{"formula": "N diffusion along the coincidence interface of Cu(111) with N-terminated TiN(111)", "case": "4:3 surface unit cells, twist angle 30°, in-plane strain in TiN of -2.4% and -2.4%", "xc": "r2SCAN", "remark": "this method missed its lab check; an idealized interface", "energy of the segregated solute minus that at its most stable site in bulk Cu [eV]": -0.03}
{"formula": "Ru at the Σ13 (431)[-111] symmetric tilt grain boundary in fcc Cu", "case": "1.02 solute atoms per nm²", "xc": "r2SCAN", "remark": "this method missed its lab check", "segregation energy at the most favorable segregation site, referenced to the lowest-energy bulk Cu site (negative means segregation is favorable) [eV]": -0.12}